Computed values

Calculations on an F atom (bonded to Al of the surface) of reacted HF (split into F (on Al) and H (on O)) on amorphous Al2O3 with 7.2 OH per nm² (coverage 0.90 per nm²) with r²SCAN+rVV10 (remark: one small patch, and a learned potential made the glass; the surface is metastable, as it has a lower form; other products may be lower) yield a bond length between adsorbate F and surface Al of 1.71 angstrom and a height above the topmost non-hydrogen atom of the adsorbate-free surface of 0.6 angstrom.
Calculations on an F atom (bonded to Al and 2 Ru of the surface) of reacted SF4 (split into FS (on Ru), F (on Al) and 2 × F (on Al and Ru)) on clean RuAl(110) slab (θ = 1.00 nm⁻²) with r²SCAN+rVV10 (remark: other products may be lower) yield a bond length between adsorbate F and surface Al of 1.77 angstrom, a closest F–Ru contact distance to the surface of 2.29 angstrom, a largest F(adsorbate)–Ru(surface) bond distance of 2.39 angstrom and a height above the topmost non-hydrogen atom of the adsorbate-free surface of 1.4 angstrom.